DFT results

compound	symmetry	theory	remark	result
CaPb2F6	Immm	AM05	-	harmonic average of the effective mass of holes over crystal directions 2.979 m0
CsLiCdS2	I-4m2	DFT-r2SCAN	-	harmonic average of the effective mass of holes over crystal directions 0.929 m0
MgSc2HfO6	R-3	WC	-	harmonic average of the effective mass of holes over crystal directions 2.761 m0
Na5AuO2Te	P4/mmm	DFT-PBEsol	-	harmonic average of the effective mass of holes over crystal directions 0.825 m0; shear modulus (VRH average) 14.61 GPa; isotropic Young's modulus in the Voigt–Reuss–Hill (VRH) scheme 38.32 GPa; elastic modulus C11 60.24 GPa; elastic modulus C12 11.91 GPa
Rb2AgRhH6	P-3m1	r2SCAN+D3(BJ)-ATM	-	harmonic average of the effective mass of holes over crystal directions 1.407 m0
Al4TiSnO10	Amm2	r2SCAN+D3(BJ)-ATM	doubtful	harmonic average of the effective mass of holes over crystal directions 1.399 m0
ordered BeSn0.5Si0.5As2	I-4	DFT-PBEsol	-	harmonic average of the effective mass of holes over crystal directions 0.184 m0; shear modulus (VRH average) 48.89 GPa; isotropic Young's modulus in the Voigt–Reuss–Hill (VRH) scheme 120.1 GPa; elastic modulus C11 121.6 GPa; elastic modulus C12 51.13 GPa
CaTlInBr3Cl	Cm	DFT-PBEsol	doubtful	harmonic average of the effective mass of holes over crystal directions 1.433 m0
MgSiO3	C2/m	optB88-vdW	-	harmonic average of the effective mass of holes over crystal directions 2.788 m0
Cu2AgAl3O6	C2/m	MS-PBEl	doubtful	harmonic average of the effective mass of holes over crystal directions 3.951 m0
ordered InSe0.5S0.5	P2/m	MGGAC	-	harmonic average of the effective mass of holes over crystal directions 0.678 m0
ScIn3Se6	R3	DFT-PBEsol	-	harmonic average of the effective mass of holes over crystal directions 0.704 m0; shear modulus (VRH average) 19.68 GPa; isotropic Young's modulus in the Voigt–Reuss–Hill (VRH) scheme 53.74 GPa; elastic modulus C11 101.0 GPa; elastic modulus C12 58.89 GPa